Zr3N2 (R-3m) | PBEsol | formation energy: -1.58 eV per atom